ZrMnRh2(110) surface (Fm-3m), 6.6 Å thick layer / HSE06 / magnetic moment 1.15 Bohr magnetons per atom
Zr2AuC(001) surface (Cmcm), 4.7 Å thick layer / PET-OMat-S (machine-learned potential) / γ_surf 1.45 J m-2
UCu2Ge2 (I4/mmm), (100) surface, 4.0 Å film / r2SCAN / γ_surf 1.47 J m-2
RaI4(100) surface (P-1), 5.8 Å thick layer / HSE06 / calculated lowest direct bandgap 2.855 eV
V3S4 (C2/m), (010) surface, 6.4 Å film / r2SCAN (remark: not the ground state; doubtful: the cells may differ in a second way, such as a distortion that only some of them made, so their differences needn't come from the stated change) / γ_surf 0.79 J m-2
YTaN2(10-10) surface (R-3m), 4.6 Å thick layer / PBEsol / density of states within about 0.2 eV of the Fermi energy 0.383 states/eV per atom
Ta15Nb (Cmmm) / HSE12s / density of states within about 0.4 eV of the Fermi energy 1.143 states/eV per atom
KLi2Sb (Pmmn) / r2SCAN+rVV10 / calculated electronic band gap 1.31 eV
ScHfAu4(110) surface (P4/mmm), 7.5 Å thick layer / r2SCAN+D3(BJ) / E_vac − E_F 4.43 eV
HfTiSi4 (Pmma), (100) surface, 9.0 Å film / PBEsol / calculated electronic band gap 0.00 eV
Zn3STe2 (P63mc), neutral S-on-Te antisite (site 1 of 2), 36-atom cell / HSE06 / average outward displacement of the defect's nearest neighbors -0.225 angstrom / maximum change in position of a host atom 0.237 angstrom
SrPd2Bi (R-3m) / WC (remark: doubtful) / density of states within about 0.4 eV of the Fermi energy 0.473 states/eV per atom
Cd2Be4Se5S (P1) / PET-OMAD-S (machine-learned potential) / v_t (polycrystal) 2.663 km/s / Debye temperature from elastic constants 328.5 K
Rb2TlBr3(001) surface (Immm), 14.3 Å thick layer / r2SCAN / electron affinity (EA) 1.00 eV
Ta5WRu6 (Immm) / r2SCAN+rVV10+SOC (remark: doubtful: it includes the strain energy of another functional's geometry) / heat of formation -0.37 eV per atom
LaRhPF (P4/nmm) / r2SCAN / lattice parameter along the a axis 3.924 angstrom / lattice parameter c 8.769 angstrom / ρ 7.177 g/cm³ / nearest-neighbor distance averaged over all atoms 2.477 angstrom / shortest interatomic contact 2.383 angstrom
Ni5Ru3Si12 (C222) / PBEsol / density of states within about 0.4 eV of the Fermi energy 0.487 states/eV per atom
W3Mo(100) surface (P4/nmm), 9.4 Å thick layer / BEEF-vdW / density of states within about 0.2 eV of the Fermi energy 1.074 states/eV per atom
TiTaAl4 (Cmcm) / PBEsol / Debye temperature from elastic constants 502.2 K
VAl2 (Fddd), Zn substituting for Al (next to 8 Al and 4 V), 1 in 32 / r2SCAN / density of states within about 0.4 eV of the Fermi energy 0.582 states/eV per atom
Y6As2PTe3 (P-1), Cl substituting for Te (site 2 of 2), 1 out of 9 / r2SCAN / lattice parameter along the a axis 4.157 angstrom / lattice parameter b 8.529 angstrom / lattice parameter c 9.498 angstrom / doped-site bond distance d_avg, averaged over the 6 nearest neighbours 3.155 angstrom / change in average atomic volume -0.855 %
Sc8C3O (R-3m), In substituting for Sc (next to 3 C), 1 out of 16 / r2SCAN / substitutional energy 1.55 eV
Hf3TiBi4 (Pmmn) / r2SCAN+D3(BJ) / lattice parameter along the a axis 5.232 angstrom / lattice parameter b 10.42 angstrom / lattice parameter c 7.640 angstrom / ρ 11.31 g/cm³ / nearest-neighbor distance averaged over all atoms 2.970 angstrom / average interlayer distance d 7.640 angstrom
PbBAsO5 (P31), neutral O vacancy defect (site 3 of 5), 24-atom cell, μ_i = μ_i(pure element) / MACE-MPA-0 (machine-learned potential) / energy of formation 1.65 eV